DFT results

Fe4Ga3 (I4/mmm) by PBEsol → transverse speed of sound in a polycrystal 2.696 km/s, elastic Debye temperature 389.1 K
ScIn4N5 (I-4m2) by MACE-MPA-0 (machine-learned potential) → lowest optical phonon at the zone centre (negative if imaginary) 71.80 cm⁻¹
Y4InZn (P4/mmm), on the lattice of Y4AuZn by SevenNet-0 (machine-learned potential) → lowest optical phonon at the zone centre (negative if imaginary) 38.18 cm⁻¹
Ag2ZnSiS2Se2 (Fmm2) by HSE06 → formation energy -0.53 eV per atom